Crystal & Method & Remark & Result \\
\hline
interface of lanthanum indate with BaTi$_{0.75}$Zr$_{0.25}$O$_{3}$, strained to Ba$_{0.5}$Pb$_{0.5}$SnO$_{3}$ (001) & a dielectric-dependent hybrid with spin–orbit coupling & - & hole barrier from the first layer into the second -0.046 eV; calculated first layer's gap 4.824 eV; calculated second layer's gap 3.325 eV \\
Pm-3n W(110) on P21/m ZrS3(001) & r2SCAN+rVV10 & - & shortest distance across 2.36 Å; interface dipole 0.09 eV \\
zinc tin antimonide (110) contacted by NdMg$_{2}$ (110) & r2SCAN+rVV10 with HSE06 band edges & this method failed a lab check: a barrier's change between two metals on one substrate; 4f levels left out & electron barrier 0.23 eV; hole barrier 0.13 eV \\
chromium/Cd$_{2}$SeTe (001) contact & r2SCAN with HSE06 band edges & this method failed a lab check: a barrier's change between two contacts on one III–V crystal; this method failed a lab check: a barrier's change between two nitrides or other such compounds on Si or Ge & electron barrier -0.14 eV; hole barrier 1.24 eV \\
cubic zirconia (111) grown on 1L zirconium disulfide & r2SCAN+rVV10 & it rests on a soft mode; an idealized interface; this method failed its lab check & inverse interface capacitance with relaxed ions 4.8 m²/F; added equivalent oxide thickness with relaxed ions 1.6 Å \\
P-4m2 HgCdTe2(100) [zincblende (110)] on F-43m CdTe(110), fit 2 & r2SCAN+rVV10 & - & work of separation 0.75 J/m²; shortest distance across 2.82 Å; interface dipole -0.12 eV \\
crystalline MoZrC2 on amorphous Al2O3 with 7 O/nm² between them & r2SCAN & a learned potential made the glass & work function of the parted electrode 4.881 eV \\
interface of Al$_{0.1875}$Ga$_{0.8125}$As$_{0.375}$P$_{0.625}$ with In$_{0.3125}$Al$_{0.0625}$Ga$_{0.625}$P, strained to GaAs (110) & HSE06 with spin–orbit coupling & - & electron barrier from the first layer into the second 0.001 eV; hole barrier from the first layer into the second 0.159 eV; calculated first layer's gap 1.853 eV; calculated second layer's gap 2.012 eV \\
bismuth oxide (10$\bar{1}$) grown on silicon (100) & r2SCAN+rVV10 & - & work of separation 1.40 J/m²; shortest distance across 1.64 Å; interface dipole -1.53 eV \\
crystalline TaZrC2 on amorphous Al2O3 & r2SCAN & a learned potential made the glass; this method failed its lab check & effective work function 3.967 eV \\
amorphous La0.9Lu0.1O0.91N0.39 on GaP & r2SCAN with hybrid band edges & a learned potential made the glass; this method failed its lab check & electron barrier 0.329 eV; hole barrier 0.557 eV \\
amorphous alumina with a crystalline Hf$_{3}$AlC$_{4}$ metal gate, with 7 interfacial O atoms per nm² & r2SCAN with HSE06 band edges & a learned potential made the glass; doubtful & hole barrier 4.262 eV \\
YGa$_{2}$/indium phosphide (110) contact & r2SCAN with HSE06 band edges & this method failed its lab check & electron barrier 0.20 eV; hole barrier 1.14 eV \\
AgMg (110) in contact with baddeleyite-structured zirconia (111) & r2SCAN+rVV10 with HSE06 band edges & - & electron barrier 0.84 eV \\
CuNbO$_{3}$ (021) contacted by cobalt distannide (110) & r2SCAN+rVV10 with HSE06 band edges & this method failed a lab check: a barrier's change between two metals on one substrate & electron barrier 0.77 eV; hole barrier 1.47 eV \\
lanthanum monoselenide (100) grown on KLaTe$_{2}$ (10$\bar{1}$4) & r2SCAN+rVV10 & this method failed a lab check: work of separation & work of separation 0.58 J/m² \\